According to DFT-r2SCAN, the (010) facet of C₃Ti₂V₂ in C2/m (thickness t = 6.0 Å) (remark: doubtful: it includes the strain energy of another functional's geometry) has a surface energy of 3.52 J/m².